DFT results

| compound | space group | method | result |
|---|---|---|---|
| Ag3OF | No. 14 | r2SCAN meta-GGA | 4d orbital population per Ag atom (occupied states) 9.8; occupied Ag 4d band center relative to the valence band maximum -3.06 eV; 2p orbital population per O atom (occupied states) 5.0; occupied O 2p band center relative to the valence band maximum -3.32 eV; 2p orbital population per F atom (occupied states) 5.7; occupied F 2p band center relative to the valence band maximum -3.84 eV |
| RbPbNpCl6 | P-31c | r²SCAN+U | 4p orbital population per Rb atom (occupied states) 6.0; occupied Rb 4p band center relative to the valence band maximum -10.43 eV; 6s orbital population per Pb atom (occupied states) 2.0; occupied Pb 6s band center relative to the valence band maximum -7.18 eV; 6p orbital population per Pb atom (occupied states) 1.2; 6d orbital population per Np atom (occupied states) 1.6 |
| Cs2OsCl5F | No. 107 | r²SCAN+rVV10 | 5p orbital population per Cs atom (occupied states) 6.0; occupied Cs 5p band center relative to the valence band maximum -7.56 eV; 5d orbital population per Os atom (occupied states) 5.9; occupied Os 5d band center relative to the valence band maximum -3.60 eV; 3p orbital population per Cl atom (occupied states) 5.5; occupied Cl 3p band center relative to the valence band maximum -3.32 eV |
| Zr8ZnSn2 | C2/m | r2SCAN meta-GGA | 5p orbital population per Sn atom (occupied states) 3.0; Sn 5p-band center vs. EF (occupied states) -2.86 eV |
| LaBi2Cu2O4Se2 | No. 139 | r²SCAN+rVV10 | 5d orbital population per La atom (occupied states) 1.1; La 5d-band center vs. EF (occupied states) -3.89 eV; 4f orbital population per La atom (occupied states) 0.2; La 4f-band center vs. EF (occupied states) -2.64 eV; 6s orbital population per Bi atom (occupied states) 1.7; Bi 6s-band center vs. EF (occupied states) -9.46 eV |
| ScGaAl2O6 | No. 15 | r2SCAN meta-GGA | 3d orbital population per Sc atom (occupied states) 1.1; occupied Sc 3d band center relative to the valence band maximum -2.87 eV; 4s orbital population per Ga atom (occupied states) 0.5; occupied Ga 4s band center relative to the valence band maximum -5.95 eV; 4p orbital population per Ga atom (occupied states) 0.7; occupied Ga 4p band center relative to the valence band maximum -3.83 eV |
| BaNi5Sn2 | Immm | r2SCAN meta-GGA | 5p orbital population per Ba atom (occupied states) 5.9; Ba 5p-band center vs. EF (occupied states) -13.01 eV; 3d orbital population per Ni atom (occupied states) 9.0; Ni 3d-band center vs. EF (occupied states) -1.57 eV; 5s orbital population per Sn atom (occupied states) 1.6; Sn 5s-band center vs. EF (occupied states) -7.69 eV |
| NaBiSn2Br8 | No. 10 | r²SCAN+rVV10 | 6s orbital population per Bi atom (occupied states) 2.0; occupied Bi 6s band center relative to the valence band maximum -10.37 eV; 6p orbital population per Bi atom (occupied states) 2.0; 5s orbital population per Sn atom (occupied states) 1.9; occupied Sn 5s band center relative to the valence band maximum -5.18 eV; 5p orbital population per Sn atom (occupied states) 1.4 |
| CoNiIr | Imm2 | r2SCAN meta-GGA | 3d orbital population per Co atom (occupied states) 7.7; Co 3d-band center vs. EF (occupied states) -2.84 eV; 3d orbital population per Ni atom (occupied states) 8.8; Ni 3d-band center vs. EF (occupied states) -2.17 eV; 5d orbital population per Ir atom (occupied states) 8.0; Ir 5d-band center vs. EF (occupied states) -3.49 eV |
| BaAg2GeF8 | No. 10 | r2SCAN meta-GGA | 4p orbital population per Ge atom (occupied states) 0.7; occupied Ge 4p band center relative to the valence band maximum -6.60 eV; 2p orbital population per F atom (occupied states) 5.7; occupied F 2p band center relative to the valence band maximum -4.20 eV |
| CaYIrAg | No. 99 | r2SCAN meta-GGA | 4d orbital population per Y atom (occupied states) 2.2; Y 4d-band center vs. EF (occupied states) -2.53 eV; 5d orbital population per Ir atom (occupied states) 8.3; Ir 5d-band center vs. EF (occupied states) -2.38 eV; 4d orbital population per Ag atom (occupied states) 9.8; Ag 4d-band center vs. EF (occupied states) -5.20 eV |
| Ca2PtAg | Fm-3m | r2SCAN meta-GGA | 5d orbital population per Pt atom (occupied states) 9.5; Pt 5d-band center vs. EF (occupied states) -2.87 eV; 4d orbital population per Ag atom (occupied states) 9.9; Ag 4d-band center vs. EF (occupied states) -5.34 eV |
| Mg2Pt | I4/mcm | r2SCAN meta-GGA | 5d orbital population per Pt atom (occupied states) 9.5; Pt 5d-band center vs. EF (occupied states) -3.59 eV |
| K2Ag4S3 | C2/m | r2SCAN meta-GGA | 3p orbital population per K atom (occupied states) 6.0; occupied K 3p band center relative to the valence band maximum -14.06 eV; 4d orbital population per Ag atom (occupied states) 9.8; occupied Ag 4d band center relative to the valence band maximum -4.11 eV; 3p orbital population per S atom (occupied states) 5.1; occupied S 3p band center relative to the valence band maximum -2.75 eV |
| CsRaSiO3(OH) | P21 | r2SCAN meta-GGA | 5p orbital population per Cs atom (occupied states) 5.9; occupied Cs 5p band center relative to the valence band maximum -6.80 eV; 1s orbital population per H atom (occupied states) 0.4; occupied H 1s band center relative to the valence band maximum -6.86 eV; 3p orbital population per Si atom (occupied states) 1.0; occupied Si 3p band center relative to the valence band maximum -3.45 eV |
| MgCd2ZnTe4 | I-4 | r²SCAN+rVV10 | 5p orbital population per Te atom (occupied states) 5.1; occupied Te 5p band center relative to the valence band maximum -1.92 eV |